r2SCAN+rVV10 run on amorphous phase of MgSiO3, reaction Mg-O + HF → Mg-F + H-O of one molecule with one Mg-O bond, at one 2.35 Å bond picked as typical, with the attacked Mg bonded to 6 O, and the leaving O to 1 Si and 3 Mg at angles of 79°, 113° and 126° to the bond, in the product (remark: a learned potential made the glass; other bonds change too; the molecule falls apart with no barrier) finished: Bader charge of the attacked Mg = 1.71 e, Bader charge of the leaving O = -1.45 e, Bader charge of the molecule's F = -0.87 e, Bader charge of the transferred H = 0.63 e
r2SCAN+rVV10 run on amorphous phase of MgAl2O4, reaction Mg-O + H2O → Mg-OH + H-O of one molecule with one Mg-O bond, at one 2.05 Å bond picked as typical, with the attacked Mg bonded to 5 O, and the leaving O to 3 Al and 1 Mg at angles of 96°, 111° and 114° to the bond, before the molecule comes (remark: a learned potential made the glass) finished: Bader charge of the attacked Mg = 1.69 e, Bader charge of the leaving O = -1.68 e